Crystal	Space group	System	Method	Result	measured
tetragonal zirconium nitride iodide (ZrNI)	P4/nmm	-	LDA+SOC	calculated minimum direct band gap 1.351 eV	-
orthorhombic In2S2Se2Sr	Cccm	-	PBEsol	bulk modulus K 34 GPa	-
rhombohedral B2Ga5InSb8	R3m	-	PBEsol	mean atomic volume 26.5 Å³ per atom	-
cubic CaLaPt4	F-43m	-	r2SCAN	calculated band gap 0.00 eV	-
tetragonal AgTi2	I4/mmm	-1.5% strain along [001], no Poisson relaxation	EAM (force field)	total energy per atom referenced to zero strain 1.547 meV/atom; uniaxial tensile stress (negative in compression) -1.878 GPa	-
monoclinic gallia	-	(100)-plane biaxial strain: -1.2%	HSE06	calculated band gap 4.28 eV	unstrained Ga2O3 (β, C2/m): band gap 4.6 eV
monoclinic C3FN	P21/m	-	HSE06+D3	mass density 1.403 g/cm^3; mean NN distance 1.194 angstrom; length of lattice vector a 4.384 angstrom; d_avg (F site to first-shell neighbours) 1.261 angstrom	-
monoclinic As3Nb3P2SbTa3	C2	-	PET-OMat-S (machine-learned potential)	bulk modulus K 166 GPa	-
L21 AlCo2Nb	-	(001)-plane biaxial strain: +1.6%	r2SCAN	mean atomic volume 13.3 Å³ per atom	-
trigonal Cd6SSe3Te2	P31m	-	HSE06	calculated band gap 1.48 eV	-
orthorhombic BrI4In4Tl	Immm	-	PBEsol	average distance from Br to its 6 nearest neighbors 3.291 angstrom	-
tetragonal AgAu4Ca2Sb3	P-4m2	-	PBEsol	formation energy per atom -0.44 eV atom⁻¹	-